crystal  symmetry  method  shear modulus μ [GPa]  E [GPa]  ν  volumetric mass density [g/cm3]  bulk modulus of elasticity [GPa]  universal anisotropy index A^U
Co2CrTi3(PO4)6  R3  r²SCAN+U  62.1  163  0.31  3.37  143  0.11